Crystal & Space group & System & Method & Surface energy [J/m²] \\
\hline
Pb$_3$SSe$_2$ & P2$_1$/m & (010)-oriented surface, film thickness 8.5 Å & SevenNet-0 (machine-learned potential) & 0.21 \\
Nb$_4$ZnSnC$_2$ & P$\bar{6}$m2 & (11$\bar{2}$0)-oriented surface, film thickness 7.9 Å & r2SCAN+D3(BJ) & 2.57 \\
Y$_3$Ag$_2$Al & P$\bar{3}$m1 & (10$\bar{1}$0)-oriented surface, film thickness 13.1 Å & PET-OMat-S (machine-learned potential) & 0.98 \\
PdAu$_2$ & R$\bar{3}$m & (10$\bar{1}$1)-oriented surface, film thickness 6.1 Å & GGA-PBEsol & 1.53 \\